Computed values

orthorhombic CuMg14ZnO16 [Pmmm, orthorhombic]
functional: r2SCAN+U
mean Cu Bader volume: 8.7 Å³
mean Mg Bader volume: 4.5 Å³
mean Zn Bader volume: 8.5 Å³
mean O Bader volume: 13.7 Å³

Mo3Cr3C [Fd-3m]
functional: r2SCAN
mean Mo Bader volume: 14.7 Å³
mean Cr Bader volume: 11.6 Å³
mean C Bader volume: 9.5 Å³